DFT results

| Compound | Symmetry | System | Functional | Remark | Result |
|---|---|---|---|---|---|
| the transition state of the gas-phase protolysis SiI3CH3 + HI → SiI4 + CH4 | - | singlet path | ωB97X-D3(BJ) | - | magnitude of the imaginary frequency 513 cm-1; Si-H distance (additional bond between the two reactants) 1.79 Å; Si-H Mayer bond order (additional bond between the two reactants) 0.20; total Hirshfeld charge on the first reactant's atoms 0.23 e |
| ferroelectric orthorhombic hafnia | - | carbon–titanium complex (C_O–Ti_Hf), charge +1, spin 1/2, on the O site with 3 Hf at a mean 2.10 Å, about C1 symmetry, nucleus: Hf with 7 O at 2.09 to 2.27 Å, 3.11 Å from the atom with the most spin | DD-PBE0 on HSE06 geometries | this charge is never the stable one; the electron may be partly the host's own | net spin on the atom (in its Voronoi cell) 0.009 electrons |
| metal–ferroelectric–metal stack (Pca2_1 Hf0.5Zr0.5O2 (001) film, ZrN (001) electrodes, short-circuited) | - | 8 cation planes thick, ordered alloy, rock-salt ZrN strained to fit the film, abrupt single-domain model, polarization counted from cubic fluorite, polarized from bottom to top, with one O moved from the film's outermost layer into the electrode at the bottom interface, one per 53 Å², neutral cell | PBEsol with a finer k-mesh on r2SCAN+rVV10 geometries | the same calculation in r2SCAN+rVV10 missed its lab check; the defect may be spread over several sites; includes a slide or shear of the stack; includes the electrode's rearranging | energy to move that O into the electrode 3.38 eV |
| clean Ge(001)-(2×1) apart from the reaction site | - | reaction NH2* → NH* + H* (decomposition of an adsorbed fragment; the group's H moves to a surface Ge atom that is two bonds from its site, and its N atom bonds to a surface Ge atom that is bonded to its site) at neighbouring atoms of two dimers in one row (Ge-NH2 and Ge-H), lateral cell area of 2.56 nm² | rev-vdW-DF2//r2SCAN+rVV10 | r2SCAN+rVV10 missed its lab check on barriers; a spin crossing wasn't calculated; a state with two lone dangling bonds may have a lower, spin-polarized form; its electronic state is in doubt; may be too high, as neighbouring dimers tilt alike at a saddle | reverse barrier 0.66 eV |
| low-cristobalite SiO2(101) carrying 4.9 single (Q³) SiOH groups per 100 Å² | - | reaction O-Ta(NMe2)4* + H2S → O-Ta(NMe2)3(SH)* + HNMe2 (co-reactant's ligand exchange; following O-H* + Ta(NMe2)5 → O-Ta(NMe2)4* + HNMe2; the grafted Ta is bonded to one O of the surface), lateral cell size 1.63 nm² | HSE06-D3(BJ)//r2SCAN+rVV10 | - | calculated gap of the thin slab with its surface states (before the step) 4.72 eV; highest occupied level of the slab (before the step, relative to vacuum) -5.68 eV; lowest unoccupied level of the slab (before the step, relative to vacuum) -0.96 eV; calculated gap of the thin slab with its surface states (at the transition state) 4.67 eV; calculated gap of the thin slab with its surface states (after the step, with any gaseous product gone) 4.62 eV; highest occupied level of the slab (after the step, with any gaseous product gone, relative to vacuum) -6.03 eV |
| amorphous InGaO_x (In/Ga = 1/2) | - | In atom (bonded to 6 O; 2.51 Å from the defect) at interstitial H (charge -1; as a hydroxyl; nearest metals In at 2.5 Å, In at 2.5 Å, Ga at 2.5 Å, Ga at 2.6 Å and In at 2.6 Å) | DFT-r2SCAN | such values missed their lab check, which had only other elements; a learned potential made the glass; metals trap two of the electrons, and in HSE06 such forms are almost never as stable as charge +1 | quadrupole coupling C_Q of ¹¹⁵In 145 MHz; field-gradient asymmetry η 0.69 |
| InGaZnO4 | P2/m | Zn on Ga's site next to a vacancy of O, Ga and Zn ordered in rows, charge 0, spin 1/2, on the O site with 2 Ga and 2 Zn at a mean 1.99 Å, about Cs symmetry, nucleus: In with 6 O at 2.16 to 2.21 Å, 4.86 Å from the atom with the most spin, mean of 2 alike | r2SCAN on HSE06 geometries | this charge is never the stable one | quadrupole coupling eQVzz/h of ¹¹⁵In 145 MHz; net spin on the atom (in its Voronoi cell) 0.003 electrons |
| arsenic vacancy with an added hydrogen atom near the interface of Al2O3 deposited on cation-terminated In0.5Ga0.5As(001) | - | 2.0 Å into the In0.5Ga0.5As from interface 1, its upper cation-terminated (001) face against Al2O3 | DFT-HSE06 | one site in one model; the passivant doesn't stay bonded at the defect; its depth differs with its charge | net spin moment (charge state +2) 0.00 μB; length of the H atom's shortest bond, to O (charge state +2) 0.986 Å; intrinsic atomic orbital (IAO) charge of the H atom (charge state +2) 0.36 e |